DFT results

compound & symmetry & functional & lowest optical phonon at the zone centre (negative if imaginary) [cm⁻¹] \\
\hline
Ca2AlNbO6 & I4/m & optPBE-vdW & -102.1 \\